First-principles data

r²SCAN-L run on HfZr3P4 (space group P3m1), neutral P vacancy (site 2 of 4), 32-atom cell, from the pure elements (remark: doubtful: it includes the strain energy of another functional's geometry) finished: energy of formation = 3.90 eV